Q: What does DFT-HSE06 give for LiLu2NbO6 [Pmn21]?
A: The computed VBM–CBM gap is 5.15 eV.

Q: What does DFT-HSE06 give for orthorhombic RbRa<sub>2</sub>Ta<sub>3</sub>O<sub>10</sub> [Amm2]?
A: The computed VBM–CBM gap is 3.52 eV.

Task: estimate the DFT-HSE06 result for orthorhombic lithium lutetium silicate [Pnma].
Answer: computed VBM–CBM gap 6.59 eV

Q: What does r2SCAN+rVV10 give for Fe2Se3S [P21]?
A: The computed VBM–CBM gap is 0.47 eV.